We ran r2SCAN + T-matrix and Boltzmann transport on W at the C position in 4H-CSi in P63mc (4H polytype, C(h) site, neutral, W relaxed off-site into an interstitial-vacancy-like configuration, directionally averaged) (remark: this method missed its lab check) and found that its kL (300 K, defect conc. 1e17 cm⁻³) is 420 W m⁻¹ K⁻¹, its lattice thermal conductivity κL (300 K, 1e18 defects/cm³) is 374 W m⁻¹ K⁻¹, its lattice heat conductivity for 1 × 10¹⁹ defects per cubic centimeter at 300 K is 253 W m⁻¹ K⁻¹ and its lattice thermal conductivity at 300 K for a defect concentration of 1 × 10²⁰ cm⁻³ is 101 W m⁻¹ K⁻¹.